Calculated properties

| crystal | symmetry | system | method | result |
|---|---|---|---|---|
| ordered CoGa0.2Al0.8 | #123 | (101) face, 11.1 Å thick layer | PBEsol | mean nearest-neighbour distance 2.406 Å; slab thickness between the outermost nuclei 10.45 Å; shortest interatomic distance 2.338 Å |
| Mg2Cr2O7 | #12 | (110) face, 4.9 Å thick layer | r2SCAN | mean nearest-neighbour distance 1.747 Å; slab thickness between the outermost nuclei 4.171 Å; shortest interatomic distance 1.678 Å |
| TiSbSe4 | #12 | 2D slab, thickness 1 layer | r²SCAN+D3(BJ) | mean nearest-neighbour distance 2.598 Å; height difference Δz between the highest and lowest atoms 3.128 Å; unit-cell edge length a 3.693 Å; length of lattice vector b 6.579 Å |
| Mn2GaGe | I4mm | (110) surface, 5.7 Å film | r2SCAN | mean nearest-neighbour distance 2.520 Å; slab thickness between the outermost nuclei 4.439 Å; shortest interatomic distance 2.409 Å |
| TiTa2NbC4 | #119 | (100) face, 11.0 Å thick layer | r2SCAN | mean nearest-neighbour distance 2.152 Å; slab thickness between the outermost nuclei 9.004 Å; shortest interatomic distance 2.066 Å |
| ordered In0.75Ga0.25Te | #166 | (11-20) face, 4.3 Å thick layer | r2SCAN | mean nearest-neighbour distance 2.902 Å; slab thickness between the outermost nuclei 2.828 Å; shortest interatomic distance 2.840 Å |
| Eu | #194 | (11-20) face, 11.4 Å thick layer | PBEsol | mean nearest-neighbour distance 3.697 Å; slab thickness between the outermost nuclei 9.773 Å; shortest interatomic distance 3.670 Å |
| ScHf2Zn9 | - | (100) film, about 8 Å thick (on the ordered crystal's own axes), with Hg for the outermost Zn | PBEsol | mean nearest-neighbour distance 2.604 Å; height difference Δz between the highest and lowest atoms 7.953 Å; distance from a substituent to the closest unsubstituted atom of the slab 2.499 Å |
| RuCoNi | C2/m | (100) surface, 20.9 Å film | r2SCAN | mean nearest-neighbour distance 2.478 Å; slab thickness between the outermost nuclei 18.93 Å; shortest interatomic distance 2.429 Å |
| FrGaSSe | P-1 | (100) surface, 11.1 Å film | HSE06 | mean nearest-neighbour distance 2.636 Å; slab thickness between the outermost nuclei 10.33 Å; shortest interatomic distance 2.224 Å |
| beta-SrCN2 | R-3m | (10-10) surface, 6.8 Å film | HSE06 | mean nearest-neighbour distance 1.526 Å; slab thickness between the outermost nuclei 7.396 Å; shortest interatomic distance 1.206 Å |
| IrBi2 | #12 | (110) face, 7.8 Å thick layer | PBEsol | mean nearest-neighbour distance 2.685 Å; slab thickness between the outermost nuclei 6.691 Å; shortest interatomic distance 2.651 Å |